[r2SCAN+U] Ni2CoV3(PO4)6 in P1: m_e* at 23° from b = 29 mₑ, effective electron mass at 8° to the a direction = 34 mₑ, effective electron mass at 9° to the ab-plane normal = 35 mₑ
[r2SCAN+U] MnP₂O₇ in P6₃/m, #176: m_n* parallel to the (001) plane = 11 mₑ, m_e* along c = 2.3 mₑ
[r2SCAN+rVV10] C₆H₅FN₂O₂ in P2₁/c, #14: m_e* along b = 2.2 mₑ, conduction-band effective mass at 8° from [101] = 3.2 mₑ, conduction-band effective mass at 5° from [10−1] = 16 mₑ
[r2SCAN+rVV10] SmPrCs₂S₄ in P2/m, #10: m_e* along b = 0.46 mₑ, electron effective mass along the a axis = 0.48 mₑ, out-of-plane (⊥ ab) electron effective mass m* = 0.61 mₑ
[DFT-r2SCAN] TlAgC₂O₆ in R-3, #148: m_n* parallel to the (001) plane = 0.59 mₑ, m_e* along c = 3.2 mₑ
[DFT-r2SCAN] BiLaSr₂O₆ in R-3, #148: m_n* parallel to the (001) plane = 0.74 mₑ, m_e* along c = 0.75 mₑ
[DFT-r2SCAN] RhMgNa₂F₈ in Cmmm, #65: electron effective mass along the a axis = 36 mₑ, m_e* along b = 43 mₑ
[DFT-r2SCAN] Ge2B2O5 in P1: conduction-band effective mass at 19° from [1−1−1] = 0.93 mₑ, conduction-band effective mass at 25° from [01−1] = 1.1 mₑ, effective electron mass at 15° to the a direction = 5.1 mₑ